We ran LAK on r2SCAN geometries on an O atom (bonded to 2 In and 2 Zn at 1.96 to 2.33 Å) in amorphous In-Zn oxide (In:Zn = 2:1) (defect-free, quenched sample 4) (remark: such values missed their lab check; a learned potential made the glass; the sign means little, as η is near 1) and found that its C_Q (e²qQ/h) of ¹⁷O is 1.56 MHz.

When H at an O vacancy near the interface of SiO2 with Si-strained Si0.75Ge0.25(110) (0.3 angstroms inside the SiO2 (amorphous) from interface 1) is calculated with r²SCAN (remark: one site in one model; this method missed its lab check), the Si–H bond length in charge state 0 is 1.483 angstrom, the harmonic Si-H stretch wavenumber, charge state 0 is 2086 1/cm, the anharmonic Si–H stretching frequency, charge state 0 is 1949 1/cm, the harmonic vibrational frequency of the Si-D stretch, charge 0 is 1501 1/cm and the anharmonic Si-D stretch wavenumber at charge state 0 is 1431 1/cm.

When a free-standing 0.18 nm thick (100) film of Mo3Si (Pm-3n) (1 atomic layer, both faces Mo/Si-terminated) is calculated with RPBE on rescaled r2SCAN geometries (remark: not checked against measurements; partly reconstructed from the ideal cut), the excess energy with respect to bulk at 0 K with diamond-cubic silicon as the reference for surplus atoms is 2.365 eV per atom and the 0 K surface excess energy per nominal area with a diamond-cubic silicon reservoir for off-stoichiometric atoms is 2.34 J/m^2.

When the gas-phase dissociative ionization e⁻ + SbH(tBu)2 → Sb(tBu)2⁺ + H + 2 e⁻ is calculated with B2GP-PLYP-D3(BJ)//ωB97X-D3(BJ) (remark: not checked against measurements), the 0 K thermochemical limit for the reaction is 9.74 eV.